First-principles data

r2SCAN meta-GGA predicts that Zr2Pd2Au (space group Cmcm) has a Fermi-level density of states g(EF) in the presence of SOC of 0.57 per eV per atom.

r2SCAN meta-GGA gives Al3 Fe1 Hf2 (space group No. 194) a Fermi-level density of states g(EF) in the presence of SOC of 0.56 per eV per atom and a cohesive energy Ec including the spin-orbit interaction of 5.04 eV atom⁻¹.

r2SCAN meta-GGA gives Cu1 In1 Sn1 (space group No. 11) a Fermi-level density of states g(EF) in the presence of SOC of 0.28 per eV per atom.

r2SCAN meta-GGA predicts that Pr3 Tl1 (space group No. 221) (remark: 4f levels left out) has a Fermi-level density of states g(EF) in the presence of SOC of 1.03 per eV per atom.